DFT results

Within DD-PBE0 on HSE06 geometries, a pair made of a vanadium dopant on a silicon site and carbon on the silicon site in 4H-SiC (4H polytype, charge 0, spin 1/2, on the quasi-cubic site of Si and the quasi-cubic site of Si, about C1 symmetry, nucleus: C with 4 C at 1.62 to 1.67 Å, part of the defect, 3.07 Å from the atom with the most spin) is found to have a carbon-13 contact hyperfine coupling of 26.3 MHz, a dipolar ¹³C hyperfine coupling constant T (A∥ = a_iso + 2T) of 1.76 MHz and a Voronoi atomic spin population ρ of 0.015 electrons.

Within PBEsol on HSE06 geometries, Pd_C in diamond (C) (charge +1, spin 1/2, about C3v symmetry, nucleus: C with 4 C at 1.52 to 1.54 Å, 3.64 Å from the atom with the most spin, mean of 3 alike) is found to have a carbon-13 contact hyperfine coupling of 8.50 MHz, a dipolar ¹³C hyperfine coupling constant T (A∥ = a_iso + 2T) of 1.41 MHz and a Voronoi atomic spin population ρ of 0.010 electrons.